First-principles data

Formula & Symmetry & Theory & Result \\
\hline
strontium oxide SrO$_{2}$ & I4/mmm, #139 & DD-r2SCANH with spin-orbit coupling & calculated band gap 6.4 eV \\
CaNiSiN & P4/nmm, #129 & DFT-r2SCAN & Wulff shape elongation 1; ECS flatness 1.308; largest {hkl} Wulff area fraction 49 %; surface energy weighted by Wulff facet area fractions 1.18 J/m^2; formation energy at a particle size of 5 nm -0.871 eV per atom; Wadell sphericity of the Wulff polyhedron 0.90 \\